Computed values

HSE06 run on Cr8TiTaHf2 (P-4m2, #115) finished: density of states within about 0.4 eV of the Fermi level = 0.378 states/eV per atom
LDA run on AlTa5 (Cmmm, #65) finished: density of states within about 0.2 eV of the Fermi level = 0.956 states/eV per atom
AM05 run on Sr4Cr2C (I41/amd) (remark: not the ground state) finished: density of states within about 0.4 eV of the Fermi level = 0.840 states/eV per atom, spin polarisation near the Fermi level = 7.51 %, largest spin moment on one atom = 4.937 μB
r2SCAN run on Al2GaSc3N6 (Cm, #8) finished: lattice constant a = 11.39 Å, lattice constant b = 3.357 Å, lattice constant c = 7.697 Å, density = 3.889 g/cm³, mean distance to the nearest neighbour = 1.962 Å, β of the conventional cell = 96.49 °
LDA run on CoMn (Pm-3m, #221) finished: density of states within about 0.2 eV of the Fermi level = 1.040 states/eV per atom, mean Fermi velocity = 2.878 10⁵ m/s, spin polarisation near the Fermi level = 76.42 %, largest spin moment on one atom = 2.495 μB, magnetocrystalline anisotropy (positive for an easy axis) = 0.000 meV/atom, magnetocrystalline anisotropy per volume (positive for an easy axis) = 0.000 MJ/m³
r2SCAN run on Mo5Ta2 (R-3m, #166) finished: energy of formation = -0.15 eV per atom
r2SCAN run on Mg2YSbO6 (R3) finished: bulk modulus = 152 GPa
vdW-DF-C09 run on chalcopyrite zinc germanium arsenide, at 1 GPa (remark: doubtful: the gap is so narrow that the bands may be crossed or inverted) finished: computed smallest direct gap = 0.034 eV [measured: ZnGeAs2 (I-42d) at ambient pressure: band gap = 1.16 eV (thermal gap, extrapolated to 0 K, conductivity)]
PBEsol+SOC run on LuBaP2O8 (P-3m1, #164) finished: density of states within about 0.4 eV of the Fermi level = 0.780 states/eV per atom
TPSS run on VHfO4 (P-42_1m, #113) finished: net moment = 0.17 μB per atom
BEEF-vdW run on Zn2BePbTe4 (P3m1, #156) finished: volume = 32.0 Å³ per atom
rVV10 run on C10H15N3O8 (P1, #1), at 2 GPa (remark: doubtful) finished: mean electron mass = 6.55 electron masses